Q: What does AM05 give for BaMgAu2 in R-3m?
A: The ΔHf is -0.6 eV atom⁻¹.